DFT results

According to RPBE on r2SCAN geometries, Mn migration by the vacancy mechanism in TiB2 (P6/mmm) (on Ti's site, paired with a vacancy of Ti) has a magnetic moment of Mn (in the lowest state) of 2.09 μB.